Calculated properties

When orthorhombic SrIn4Ga [Cmcm] is calculated with DFT (r2SCAN), the mean atomic volume is 26.7 Å3/atom.